Q: What does HSE06 give for PbSiO4 in F-43m (on the lattice of SnSiO4)?
A: The lowest Γ-point phonon frequency excluding acoustic modes (imaginary reported as negative) is -214.9 cm-1.

Q: What does r²SCAN give for AgAuZnSiS4 in I-4?
A: The volume per atom is 21 Å^3/atom.

Q: What does Stillinger-Weber (force field) give for CdHgTe₂ in P6₃mc?
A: The bulk modulus is 42 GPa.

Task: estimate the r²SCAN result for Fe2PtNiN in P4/mmm (at 15 GPa).
Answer: magnetic moment per atom 1.3 μB per atom

Task: estimate the PBEsol result for GaIn₄P₃As₂ in Cm.
Answer: calculated VBM–CBM gap 0.3 eV

In experiments on unstrained Fe2O3 (γ, defect spinel, Fd-3m), the saturation moment per atom is 0.5 μB.
Q: What does LDA give for CaIrO3-type iron sesquioxide (+2.4% biaxial strain parallel to (010))?
A: The magnetic moment per atom is 1.5 μB per atom.

Q: What does MACE-MPA-0 (machine-learned potential) give for MoCrO₆ in P4/mmm (pressure: 5 GPa)?
A: The volume per atom is 13 Å^3/atom.

Q: What does OFR2 give for Sn₂CaS₃ in P-3m1?
A: The volume per atom is 24 Å^3/atom.

Task: estimate the SCAN result for ZnCd₃S₄ in R-3m (pressure: 8 GPa).
Answer: volume per atom 18 Å^3/atom

Task: estimate the HSE06 result for Cu3NbSeTe3 in R3m.
Answer: electron effective mass 0.98 m_0

Q: What does PBEsol+SOC give for CuBaSeO₆ in P312?
A: The electronic density of states near the Fermi level (within about 0.2 eV) is 0.569 states/eV per atom.

Q: What does BEEF-vdW give for SnPb₅S₆ in P2/m?
A: The calculated minimum direct band gap is 0.414 eV.

Task: estimate the r²SCAN result for Y₂Ba₂O₅ in P2₁/c (remark: doubtful: the cell's symmetry or starting geometry may have kept it from a lower structure).
Answer: optical transition energy (median) 8.400 eV

Q: What does PBEsol give for RhRuMnGe in F-43m?
A: The electronic density of states near the Fermi level (within about 0.2 eV) is 0.595 states/eV per atom, the Fermi velocity averaged over the Fermi surface is 2.291 10⁵ m/s, the spin polarization ratio near the Fermi energy is 95.12 %, the polycrystalline shear modulus in the Voigt-Reuss-Hill approximation is 99.10 GPa, the Hill Young's modulus E_H is 261.0 GPa and the C11 is 331.9 GPa.

Q: What does HSE06 give for IrRuVSi₃ in Pmm2 (remark: doubtful: it includes the strain energy of another functional's geometry)?
A: The E_f is -0.5 eV/atom.

Q: What does HSE06 give for FeZn₃S₄ in I-42m?
A: The largest on-site spin moment is 3.454 μ_B.